Simulation summary

r2SCAN+rVV10 predicts that a Zr3Ni3Sb4(211) slab (space group I-43d, No. 220) (spin-unpolarized) (remark: may be polar) has a γ_surf of 1.6 J/m2. r2SCAN gives a hexagonal Laves phase MgIr2(10-13) slab a γ_surf of 2.0 J/m2.